Computed values

TiN(100) (clean surface), reaction [C4H9S]* + ZnEt2 → Et* + [C4H9S]ZnEt (ZnEt2 = diethylzinc) at a full inhibitor layer of butanethiol (bound by BuSH → C4H9S* + ½ H2; 5.6 per nm²), 1.78 nm² cell, gas at 10 Pa; transition-state theory on rev-vdW-DF2//r2SCAN+rVV10 (remark: not checked against measurements; from a constrained structure, not a true saddle; in the adsorbed product the ligand only bridges to the surface; its electronic state is in doubt; other bonds change too; the products lie above the transition state; the reference layer relaxed to a lower form; the top may be a constrained point on the way into the layer; with estimated vibrations); log10 of the net rate per site in s⁻¹ at 150 °C, ignoring competing reactions -21.3; log10 of the net rate per site in s⁻¹ at 250 °C, ignoring competing reactions -16.5; log10 of the net rate per site in s⁻¹ at 350 °C, ignoring competing reactions -13.6
unpassivated (111)-oriented CoSi$_{2}$ with a terminal Si-Co-Si trilayer, reaction aniline → NHPh* + H* (by N-H scission), 1.10 nm² cell, gas at 10 Pa; transition-state theory on r2SCAN+rVV10 (remark: this method missed its lab check on sticking probabilities; with estimated vibrations); activation energy of the reaction from the adsorbed state, from the local Arrhenius slope at 250 °C 0.79 eV; base-10 logarithm of the Arrhenius A factor for reaction from the adsorbed precursor state in s⁻¹ at 250 °C 13.2; log10 of the rate constant from the adsorbed state in s⁻¹ at 250 °C 5.6; decadic logarithm of the reverse reaction rate constant, k in s⁻¹, at 250 °C 0.6; log10 of the reaction probability at 250 °C -0.9
pristine W(110), reaction HfCp(NMe2)3 → C11H22HfN3* + H* (by C-H scission; HfCp(NMe2)3 = (cyclopentadienyl)tris(dimethylamido)hafnium) at a full inhibitor layer of butanethiol (bound by BuSH → C4H9S* + ½ H2; 6.1 per nm²), 1.48 nm² cell; rev-vdW-DF2//r2SCAN+rVV10 (remark: not checked against measurements; from a constrained structure, not a true saddle); ΔE‡ relative to the separated reactants 8.51 eV; E$_{TS}$ − E$_{IS}$, with the adsorbed state as initial state (IS) 8.98 eV; shift of the transition-state energy by the inhibitor, inhibited less uninhibited surface, each at its best site 11.18 eV
amorphous Si$_{3}$N$_{4}$ with 4.3×10¹⁴ cm⁻² NH$_{2}$ and 4.3×10¹⁴ cm⁻² NH, reaction Ru(tmm)(CO)3 → Ru(tmm)(CO)2* + CO (Ru(tmm)(CO)3 = tricarbonyl(trimethylenemethane)ruthenium) at a full inhibitor layer of pinacolborane (bound by HBpin + H* → BC6H12O2* + H2; 1.7 per nm²), less one molecule per cell,, 1.16 nm² cell; rev-vdW-DF2//r2SCAN+rVV10 (remark: not checked against measurements; its edge-sharing tetrahedra may be unusually reactive; one patch of a glass that a learned potential made; the slab has a lower form); energy change of reaction from isolated reactants to adsorbed products 0.14 eV; ΔE$_{r}$ for non-interacting reactants going to non-interacting products 0.46 eV
a-Al$_{2}$O$_{3}$ (7.2 OH/nm²), reaction O-H* + MoO2Cl2 → O-MoO2Cl* + HCl at a full inhibitor layer of (dimethylamino)dimethyl(octyl)silane (bound by SiMe2(nOct)(NMe2) + H* → SiC10H23* + C2H7N; 2.7 per nm²), less one molecule per cell,, 1.11 nm² cell, gas at 10 Pa; transition-state theory on HSE06-D3(BJ)//r2SCAN+rVV10 (remark: not checked against measurements; from a constrained structure, not a true saddle; one patch of a glass that a learned potential made; the separated products may be too high; the slab has a lower form; the top may be a constrained point on the way into the layer; with estimated vibrations); log10 of the net rate per site in s⁻¹ at 250 °C, ignoring competing reactions 3.0; log10 of the net rate per site in s⁻¹ at 400 °C, ignoring competing reactions 2.0; log10 of the net rate per site in s⁻¹ at 550 °C, ignoring competing reactions 1.2
amorphous HfO2 with 6.7 OH per nm², HfCl4 adsorbed on a full inhibitor layer of imidazole (bound by imidazole + OH* → C3H3N2* + H2O; 3.3 per nm²), 1.19 nm² cell; r2SCAN+rVV10 (remark: not checked against measurements; one patch of a glass that a learned potential made); E$_{ads}$ of the molecule (negative = bound) -2.13 eV
bare cubic TaN(100), distorted, reaction Mo(PhEt)2 → C16H19Mo* + H* (by C-H scission, on the surface's metal atoms; Mo(PhEt)2 = bis(ethylbenzene)molybdenum), 1.54 nm² cell; rev-vdW-DF2//r2SCAN+rVV10 (remark: not checked against measurements; a structure isn't fully relaxed; its electronic state is in doubt; the ideal slab's distortion is peculiar to this cell); energy change of reaction from isolated reactants to adsorbed products -2.16 eV
pristine Mo(110), reaction HfCp2Me2 → HfC6H8* + C5H5* + CH3* (in which further bonds part too; HfCp2Me2 = bis(cyclopentadienyl)dimethylhafnium), 1.12 nm² cell, gas at 10 Pa; transition-state theory on rev-vdW-DF2//r2SCAN+rVV10 (remark: this method missed its lab check on sticking probabilities; a higher saddle may lie on the way; other bonds change too; the adsorbed molecule has a nearly broken bond; the saddle covers only part of the step; with estimated vibrations); activation energy of the reaction from the adsorbed state, from the local Arrhenius slope at 250 °C 0.06 eV; log10 of the rate constant from the adsorbed state in s⁻¹ at 250 °C 12.2